Calculated properties

We ran GGA-PBEsol on the band of the Mo-N stretch of NH bonded to Mo and N (one mode per cell) at the reacting site after the step O-MoCl4* + N2H4 → O-MoCl3(NHNH2)* + HCl (earlier: MoCl5 binds at O-H and loses Cl as HCl) on α-cristobalite SiO₂(101) surface with 4.9 single silanol groups per nm² (slab model with a cell area of 1.6 nm²) (remark: not checked against measurements; the product may have lower forms) and found that its surface-normal component of the infrared intensity per cell is 9.0 km/mol.